Compound, Space group, System, Theory, Remark, Result, lab value
orthorhombic MnFeCo6, Amm2, -, r²SCAN, -, average vacancy-set energy 1.73 eV, -
monoclinic Nb5In, C2/m, (11-2) face, r²SCAN, -, E_surf 2.0 J m-2, -
LiGdTe2, R-3m, (10-17) surface, r²SCAN+rVV10, -, E_surf 0.5 J m-2, -
tetragonal Tl3BiTe, P4/nmm, -, r²SCAN, -, calculated energy band gap 0.0 eV, -
rhombohedral Sb2Te2S, R-3m, -, r²SCAN+rVV10, -, atomic volume 30 Å^3/atom, -
hexagonal Zr5CuSb3, P63/mcm, (10-10) face, r²SCAN, "on (10−10), with the saddle 0.25 eV below the gas", dissociative adsorption barrier of gas-phase H2 (r2SCAN) 0 eV, -
tetragonal ScTiO, P4/nmm, -, r²SCAN, -, bulk modulus K 149 GPa, -
orthorhombic MnPd2Cu5, Pbam, (201) face, RPBE, -, DFT-RPBE adsorption energy E_ads of O 0.193 eV; ΔE_OOH* (RPBE) 3.32 eV; relative adsorption energy E_ad(O) − E_ad(OOH) at the RPBE level -3.13 eV, -
orthorhombic ScInS3, Cmc21, -, r²SCAN, -, ρ_calc 3.53 g/cm3; E_compound − E_competing phases 45 meV per atom; cohesive energy 4.49 eV/atom, -
K2NaGaP2, Ibam, "neutral Ga vacancy, Ga-rich", r²SCAN, -, E_f 3.8 eV, -
CsSmGeSe4, P212121, -, HSEsol, -, ρ_calc 5.15 g/cm3; E_compound − E_competing phases -31 meV per atom, "density = 5.134 g/cm³ (orthorhombic, X-ray density)"
cubic Ba2CrMoO6, Fm-3m, -, r²SCAN, -, shear modulus 102 GPa; Young's modulus E 256 GPa, -
rhombohedral Sr2PdGa, R3m, (0001) face, r²SCAN+rVV10, -, E_surf 0.3 J m-2, -
MgCd2Te3, Cc, -, DD-r²SCANH with spin-orbit coupling, -, calculated energy band gap 2.3 eV, -
tetragonal Ca3SnSe4, P4/mmm, -, G0W0@r²SCAN (with r²SCAN's spin-orbit coupling added), -, calculated direct QP gap (G₀W₀+SOC) 0.88 eV; smallest vertical gap minus band gap by single-shot GW including spin-orbit effects 0.02 eV, -
tetragonal TiPt5Sb, P4/mmm, (001) face, r²SCAN, -, E_surf 0.6 J m-2, -
Ca2PtIrO6, P21/c, "neutral O vacancy, O-rich", r²SCAN, -, E_f 3.0 eV, -
monoclinic ZnAl2GeN4, Pc, -, HSE, -, calculated E_g^dir 4.28 eV; calculated energy gap including spin-orbit interaction 4.28 eV, -
monoclinic SrCa(CO3)2, P21/m, -, G0W0 with spin-orbit coupling, -, calculated energy band gap 8.1 eV, -
tetragonal Cd11Zn4AuTe16, I-42m, -, r²SCAN+rVV10, -, magnetization M 0.0 μB/atom, -
MgHfN2, I41/amd, start: r²SCAN, G0W0@r²SCAN, -, smallest direct quasiparticle gap from G0W0 on top of r2SCAN 1.94 eV; difference between the direct and fundamental band gaps (G0W0 from r2SCAN) 0.00 eV, -
cubic Sr2CuFeO6, Fm-3m, -, HSE, -, calculated energy band gap 0.4 eV, -
monoclinic Bi8NiAl7(BO3)16, C2, (100) face, r²SCAN, perhaps lowered by a distortion, E_surf 0.9 J m-2, -
tetragonal Zr3Si, P42/n, (110) face, r²SCAN, "on the second side of (110), with the saddle 0.35 eV below the gas", dissociative adsorption barrier of gas-phase H2 (r2SCAN) 0 eV, -
RbAuSn3, I4mm, (116) surface, r²SCAN, -, E_surf 0.4 J m-2, -
tetragonal Pd5AlP, P4/mmm, -, r²SCAN, -, magnetization M 0.0 μB/atom, -
gamma-titanium aluminide, P4/mmm, (101) face, r²SCAN, -, WF 4.4 eV, -
beta-bismuth tetratitanate, -, -, r²SCANh, -, calculated energy band gap 3.3 eV, "Bi2Ti4O11 (monoclinic, C2/c): optical gap = 3.24 eV (powder, UV-Vis diffuse reflectance)"
W3Si4, I4/mmm, -, r²SCAN, -, average vacancy-set energy 2.63 eV, -
BaAl2Te2Se2, Cccm, -, r²SCAN+rVV10, -, ρ_calc 4.45 g/cm3; E_compound − E_competing phases 21 meV per atom; cohesive energy 4.14 eV/atom, -
2H-LiNbS2, -, -, r²SCAN+rVV10, -, ρ_calc 4.34 g/cm3; E_compound − E_competing phases -66 meV per atom; cohesive energy 5.16 eV/atom, -
orthorhombic Mg2Rh3Si, Cmmm, (010) face, RPBE, -, DFT-RPBE adsorption energy E_ads of O -0.21 eV; ΔE_CO* (RPBE) -1.95 eV; relative adsorption energy E_ad(O) − E_ad(CO) at the RPBE level 1.741 eV, -